Simulation summary

ZnAl2Se4 (I-42m), (101) surface, 4.9 Å film by sX-LDA -> ionization potential (IP) 6.82 eV
Bi2Sb4SeTe8 (Cm), sheet, thickness 1 layer by HSE06+D3 (remark: doubtful) -> ionization potential (IP) 5.32 eV
Ba2AuP(11-20) surface (R3m), 9.1 Å thick layer by BEEF-vdW -> ionization potential (IP) 3.03 eV
LiVSi2O6 clinopyroxene(001) surface (C2/c), 9.9 Å thick layer by hybrid DFT (HSE06) -> ionization potential (IP) 6.83 eV
KNaGe2As2, (11-20) film, about 8 Å thick, with Ag for the outermost Na by HSE12s (remark: doubtful: the cells may differ in a second way, such as a distortion that only some of them made, so their differences needn't come from the stated change) -> ionization potential (IP) 3.61 eV
Zn2Ge3O8(100) surface (C2/m), 9.6 Å thick layer by hybrid DFT (HSE06) -> ionization potential (IP) 7.41 eV
K2Li2SnTe4, (110) film, ~9 Å thick, indexed on the ordered crystal's axes, outermost Te replaced by Se by DFT-PBEsol -> ionization potential (IP) 5.48 eV
Cd2SnSiP4 (I-4), (100) surface, 11.5 Å film by DFT-PBEsol -> ionization potential (IP) 5.05 eV
TlPS3(110) surface (Immm), 20.5 Å thick layer by DFT (r2SCAN) -> ionization potential (IP) 5.92 eV
AuAsTe (Pca2_1), sheet, thickness 1 layer by optB88-vdW -> ionization potential (IP) 4.83 eV
potassium hexafluoroantimonate(001) surface (Fm-3m), 13.6 Å thick layer by DFT (r2SCAN) -> ionization potential (IP) 10.11 eV
MgCd2O3(100) surface (Cmc2_1), 5.3 Å thick layer by DFT-PBEsol -> ionization potential (IP) 5.71 eV